Simulation summary

[BEEF-vdW on rev-vdW-DF2 geometries] hydroxylated α-Al2O3(0001) (15.3 bridging OH/nm²), ordered monolayer of the silanetriol C18H40O3Si (O-H* + R-Si(OH)3 → O-Si(OH)2R* + H2O, R = octadecyl) (remark: not checked against measurements; the silanes aren't cross-linked; a small difference, which magnifies errors): grafting energy per additional molecule between grafting densities of 3.41 and 5.11 nm⁻² (negative = favourable) = 1.4 eV
[optB88-vdW//r2SCAN+rVV10] Cu(111) (clean surface), inhibitor layer of (diethylamino)trimethylsilane (bound by SiMe3(NEt2) → SiC7H18N* + ½ H2), in-plane cell area 1.48 nm² (remark: r2SCAN+rVV10 missed its lab check on layers' densities and losses; the full layer is unfavourable at 200 °C and 100 Pa; this layer may not form): incremental reaction energy per molecule from 0.7 to 1.3 molecules per nm² = -0.07 eV, incremental reaction energy per molecule from 1.3 to 2 molecules per nm² = 0.20 eV
[optB88-vdW//r2SCAN+rVV10] amorphous HfO2 surface bearing 6.7 OH groups per nm², inhibitor layer of 1,2-ethanedithiol (bound by ethanedithiol + OH* → C2H5S2* + H2O), in-plane cell area 1.19 nm² (remark: r2SCAN+rVV10 missed its lab check on layers' densities and losses; one patch of a glass that a learned potential made): incremental reaction energy per molecule from 0 to 0.8 molecules per nm² = -0.26 eV, incremental reaction energy per molecule from 0.8 to 1.7 molecules per nm² = -0.21 eV, incremental reaction energy per molecule from 1.7 to 2.5 molecules per nm² = -0.49 eV
[optB88-vdW//r2SCAN+rVV10] amorphous SiO2 surface bearing 4.1 OH groups per nm², inhibitor layer of CF3COOH (bound by CF3COOH + OH* → C2O2F3* + H2O), in-plane cell area 1.45 nm² (remark: r2SCAN+rVV10 missed its lab check on layers' densities and losses; one patch of a glass that a learned potential made; the slab has a lower form): incremental reaction energy per molecule from 0 to 0.7 molecules per nm² = -0.14 eV, incremental reaction energy per molecule from 0.7 to 1.4 molecules per nm² = 0.17 eV, incremental reaction energy per molecule from 1.4 to 2.1 molecules per nm² = 0.06 eV, incremental reaction energy per molecule from 2.1 to 2.8 molecules per nm² = -0.04 eV, incremental reaction energy per molecule from 2.8 to 3.4 molecules per nm² = 0.16 eV, incremental reaction energy per molecule from 3.4 to 4.1 molecules per nm² = 0.70 eV